Simulation summary

[HSE06@PBE] cubic Mg2Ge: computed VBM–CBM gap = 0.53 eV; vs experimental value: band gap 0.55 eV (polycrystal, thermal gap, extrapolated to 0 K)
[DFT-r2SCAN] Sr4HfTiO8 (Cmmm): computed VBM–CBM gap = 3.03 eV